crystal  space group  functional  remark  result
Cu3FeGaRh3O9  P3m1  r2SCAN+U+rVV10  the magnetic order is undecided  max. atomic moment 3.60 μB; μ0M 0.00 T
monoclinic CoInLaO5  P2_1/c, no. 14  r2SCAN+U  -  max. atomic moment 1.08 μB; μ0M 0.03 T; E(lowest non-FM order) − E(FM) -1 meV per magnetic atom
orthorhombic CoInSn2  Immm, no. 71  r²SCAN  -  max. atomic moment 0.72 μB; μ0M 0.00 T; magnitude of the spin polarization at the Fermi level 0.00 %; E(lowest non-FM order) − E(FM) -5 meV per magnetic atom
monoclinic PdSb3V3  P2_1/c, no. 14  r2SCAN+rVV10  the magnetic order is undecided  max. atomic moment 2.06 μB; μ0M 0.00 T; magnitude of the spin polarization at the Fermi level 0.00 %
tetragonal AlGeMn2Pd2  P4/mmm, no. 123  r²SCAN  -  max. atomic moment 3.87 μB; μ0M 0.00 T; magnitude of the spin polarization at the Fermi level 0.00 %; E(lowest non-FM order) − E(FM) -101 meV per magnetic atom
orthorhombic Bi2O5V  Pbcn, no. 60  HSE  -  max. atomic moment 0.72 μB; μ0M 0.00 T; E(lowest non-FM order) − E(FM) -9 meV per magnetic atom
monoclinic MoNi2Se5  C2/m, no. 12  r2SCAN+rVV10  -  max. atomic moment 0.62 μB; μ0M 0.00 T; magnitude of the spin polarization at the Fermi level 0.00 %; E(lowest non-FM order) − E(FM) -11 meV per magnetic atom
tetragonal KNiO2  P4_12_12, no. 92  HSE  -  max. atomic moment 1.92 μB; μ0M 0.00 T; E(lowest non-FM order) − E(FM) -189.9 meV per magnetic atom
cubic CrRu8TiV6  Pm-3m, no. 221  r²SCAN  -  max. atomic moment 2.81 μB; μ0M 0.36 T; magnitude of the spin polarization at the Fermi level 62 %; E(lowest non-FM order) − E(FM) 19 meV per magnetic atom
hexagonal BaO5RuSn  P-6m2, no. 187  r²SCAN  the magnetic order is undecided  max. atomic moment 1.17 μB; μ0M 0.11 T; E(lowest non-FM order) − E(FM) -31 meV per magnetic atom
tetragonal AlLaMoNaO6  P4/nmm, no. 129  HSE  -  max. atomic moment 0.44 μB; μ0M 0.00 T; E(lowest non-FM order) − E(FM) -20 meV per magnetic atom
Y2BiNiO6  P21/c  r2SCAN+U+rVV10  -  max. atomic moment 1.67 μB; μ0M 0.00 T; E(lowest non-FM order) − E(FM) -46 meV per magnetic atom
monoclinic AgGa2O6Zr  P2_1/c, no. 14  r²SCAN  -  max. atomic moment 0.30 μB; μ0M 0.00 T; E(lowest non-FM order) − E(FM) -27 meV per magnetic atom
orthorhombic Co2Cu3N3Sr2  Amm2, no. 38  r²SCAN  the magnetic order is undecided  max. atomic moment 2.00 μB; μ0M 0.17 T; magnitude of the spin polarization at the Fermi level 24 %
orthorhombic MnNiGe  Pnma  r²SCAN  -  max. atomic moment 3.53 μB; μ0M 0.98 T; magnitude of the spin polarization at the Fermi level 3 %; E(lowest non-FM order) − E(FM) 6 meV per magnetic atom
monoclinic MnN2Sc  C2/m, no. 12  r²SCAN  the magnetic order is undecided  max. atomic moment 3.22 μB; μ0M 0.00 T
Al2RuO5  C2/c  r²SCAN  -  max. atomic moment 1.12 μB; μ0M 0.00 T; E(lowest non-FM order) − E(FM) -28 meV per magnetic atom
monoclinic BiCuNi2O6  P2_1/c, no. 14  r2SCAN+U+rVV10  -  max. atomic moment 1.59 μB; μ0M 0.11 T; E(lowest non-FM order) − E(FM) -33 meV per magnetic atom
tetragonal Fe4Ga8Ti  I4/mmm, no. 139  r²SCAN  -  max. atomic moment 2.13 μB; μ0M 0.40 T; magnitude of the spin polarization at the Fermi level 21 %
monoclinic NbNiO5Y  C2/m, no. 12  r2SCAN+U  -  max. atomic moment 1.66 μB; μ0M 0.00 T; E(lowest non-FM order) − E(FM) -69.4 meV per magnetic atom
CoInTeO5  P1  r2SCAN+U+rVV10  -  max. atomic moment 2.59 μB; μ0M 0.00 T; E(lowest non-FM order) − E(FM) -13 meV per magnetic atom
ZrRuO4  P2/m  r²SCAN  -  max. atomic moment 1.00 μB; μ0M 0.03 T; magnitude of the spin polarization at the Fermi level 12 %
tetragonal Ca2Cu3La2O8  I4/mmm, no. 139  r2SCAN+U  -  max. atomic moment 0.58 μB; μ0M 0.00 T
triclinic Cu2Fe2S5W  P-1, no. 2  r2SCAN+rVV10  -  max. atomic moment 3.24 μB; μ0M 0.01 T; magnitude of the spin polarization at the Fermi level 38 %; E(lowest non-FM order) − E(FM) -296 meV per magnetic atom